## graphite (C) [No. 194]
GGA-PBE results
remark: doubtful: it includes the strain energy of another functional's geometry
energy relative to the diamond cubic phase: -121.7 meV/atom